Calculated properties

Crystal  System  Method  Zero-point energy [eV]  Lowest harmonic wavenumber [cm-1]  Highest harmonic wavenumber [cm-1]
gaseous PtMe  name: methylplatinum  ωB97X-D3(BJ)  0.964  605  3114